First-principles data

[r2SCAN] ordered Mn₂Ga₀.₅Al₀.₅ [P1̄], neutral vacancy on the Mn sublattice (VMn), Wyckoff position 2i (0.17, 0.84, 0.5), Mn-rich limit: unrelaxed formation energy = 1.47 eV, change of net moment = 4 μB
[r2SCAN] lanthanum zirconium nickel germanide LaZrNi₂Ge₂ [P3̄m1], (0001) surface plane, La termination above Ge: work function = 3.26 eV